Computed values

SnS (Na doping 10^20.5/cm³, Sb doping 10^20.4/cm³, growth temp. 700°C, anion share 0.8); HSE (33% exact exchange); acceptor ionisation energy 0.00140 eV
AlSb with Ge impurities at 10^18.5 cm⁻³, grown at 900 °C under conditions corresponding to 0 on a scale from anion-poor (0) to anion-rich (1); HSE (33% exact exchange) with PBEsol spin-orbit shift; acceptor ionisation energy 0.0319 eV
aluminum-doped 4H-SiC with a doping concentration of 10^20.2 cm⁻³, annealed at 1200 °C after growth at 2000 °C, an anion share of 1 and a hydrogen pressure of 10^−1 bar; HSE06 with charged-cell correction (remark: hydrogen from H2 or its compound with the anion, whichever gives it the lower chemical potential); acceptor ionisation energy 0.213 eV
cubic AlN, doped with 10^19 cm⁻³ Mg, grown at 750 °C with anion share 1; VASP (PBEsol with hybrid band edges); acceptor ionisation energy 0.444 eV
Cu2O grown in a hydrogen ambient (10^0 bar, 990 °C, anion share 0) with Li at a doping level of 10^19.6 cm⁻³; VASP (PBEsol with hybrid band edges) (remark: hydrogen from H2 or its compound with the anion, whichever gives it the lower chemical potential); acceptor ionisation energy 0.145 eV; log10 of the compensating charge concentration in cm⁻³ 19.19; log10 of the solid solubility limit in atoms/cm³ 21.34; thermodynamic supersaturation -0.437 eV
CuGaSe2 doped to 10^19 cm⁻³ with zinc and prepared at a growth temperature of 800 °C, a copper share of 1 and an anion share of 1; our DFT code (r2SCAN); acceptor ionisation energy 0.0408 eV
ZnTe with As impurities at 10^18.2 cm⁻³, grown at 690 °C under conditions corresponding to 0.2 on a scale from anion-poor (0) to anion-rich (1); HSE (33% exact exchange) with PBEsol spin-orbit shift; acceptor ionisation energy 0.0481 eV
Si, doped with 10^20.07 cm⁻³ B, grown at 1100 °C; HSE (25% exact exchange in Si, 33% in Ge); acceptor ionisation energy 0.0283 eV